- orthorhombic barium magnesium manganese telluride BaMgMnTe3 (Cmcm, #63): r2SCAN+rVV10 electron DOS mass m_de 0.58 m₀, effective density of states in the conduction band at room temperature 1.1e+19 cm⁻³, separation between the lowest conduction band and the next one of the same spin 0.28 eV, m_h* 1.3 m₀, valence band DOS mass 1.5 m₀, VB effective density of states at room temperature 4.8e+19 cm⁻³
- tetragonal strontium nickel indium arsenide Sr2Ni4InAs3 (P-4m2, #115): r²SCAN product of resistivity and electron mean free path along the least favourable axis 18.6 ×10⁻¹⁶ Ω m²
- triclinic C13H11NSSe (P-1, #2): r2SCAN+rVV10 calculated direct gap E_g^dir 2.33 eV
- monoclinic titanium vanadium oxide TiV3O8 (Cc, #9): r2SCAN+U electron effective mass at 7° from the normal to the bc plane 2.0 m₀, conduction-band effective mass along b 2.4 m₀, electron mass 7° off the c-axis 12 m₀
- triclinic indium gallium chloride In2GaCl3 (P-1, #2): r2SCAN+rVV10 energy separation between the two highest valence bands 0.75 eV
- Cs2P3 (Fddd): r2SCAN+rVV10 energy separation between the two highest valence bands 0.00 eV
- tetragonal lead sulfide PbS (I4/mmm, #139): r2SCAN shifted to the HSE06 gap + SOC long-wavelength index of refraction 3.37, ε_∞ 11.4, refractive index at a wavelength of 589 nm 4.10, long-wavelength birefringence 0.635, 589 nm birefringence 1.060, direct absorption onset at α = 1 μm⁻¹ 1.63 eV; vs observed: PbS (NaCl type, Fm-3m): electronic permittivity = 17.2 (300 K); PbS (galena, Fm-3m): refractive index = 4.3 (single crystal, absorbing crystal)
- tetragonal Sc-Zr-Zn compound ScZr4Zn5 (P4/mmm, #123): r²SCAN modulus of rigidity 48.2 GPa, Young's modulus 126 GPa, Poisson ratio (ν) 0.30, ρ 6.67 g/cm^3, incompressibility K 107 GPa, universal anisotropy index A^U 1.6